First-principles data

| compound | space group | functional | result |
|---|---|---|---|
| La3CoAg2 | Cmmm | r²SCAN | interband contribution to ε_2 at 3 eV 11; interband contribution to ε_2 at 5 eV 4.1 |
| MgNiZn3 | P1 | r²SCAN | interband contribution to ε_2 at 0.5 eV 93; interband contribution to ε_2 at 0.75 eV 59; interband contribution to ε_2 at 1 eV 40; interband contribution to ε_2 at 1.25 eV 31; interband contribution to ε_2 at 1.5 eV 28; interband contribution to ε_2 at 2 eV 25 |
| BaPd3Pt2 | P6/mmm | r²SCAN | interband contribution to ε_2 at 0.5 eV 56; interband contribution to ε_2 at 0.75 eV 43; interband contribution to ε_2 at 1 eV 35; interband contribution to ε_2 at 1.25 eV 31; interband contribution to ε_2 at 1.5 eV 27; interband contribution to ε_2 at 2 eV 19 |
| ScMg5In6 | Immm | r²SCAN | interband contribution to ε_2 at 3 eV 14; interband contribution to ε_2 at 5 eV 2.4 |
| Ba2PdSn3 | Fmmm | r²SCAN | interband contribution to ε_2 at 0.5 eV 30; interband contribution to ε_2 at 0.75 eV 23; interband contribution to ε_2 at 1 eV 18; interband contribution to ε_2 at 1.25 eV 14; interband contribution to ε_2 at 1.5 eV 13; interband contribution to ε_2 at 2 eV 11 |
| Ni5ZnAl4 | P4/mmm | r²SCAN | interband contribution to ε_2 at 3 eV 11; interband contribution to ε_2 at 5 eV 8.9 |
| CrMn2Zn | P4/mmm | r²SCAN | interband contribution to ε_2 at 3 eV 13; interband contribution to ε_2 at 5 eV 7.9 |
| NbMn2Ni9 | P4/mmm | r²SCAN | interband contribution to ε_2 at 0.5 eV 57; interband contribution to ε_2 at 0.75 eV 69; interband contribution to ε_2 at 1 eV 58; interband contribution to ε_2 at 1.25 eV 39; interband contribution to ε_2 at 1.5 eV 37; interband contribution to ε_2 at 2 eV 33 |
| ScNi2In2 | P4/nmm | r²SCAN | interband contribution to ε_2 at 3 eV 13; interband contribution to ε_2 at 5 eV 6.9 |
| Mg2In5Bi | Pbam | r²SCAN | interband contribution to ε_2 at 3 eV 7.4; interband contribution to ε_2 at 5 eV 1.6 |
| LaSc3Al8 | R3m | r²SCAN | interband contribution to ε_2 at 3 eV 17; interband contribution to ε_2 at 5 eV 8.9 |
| BaCaMgGa | F-43m | r²SCAN | interband contribution to ε_2 at 3 eV 5.1; interband contribution to ε_2 at 5 eV 2.6 |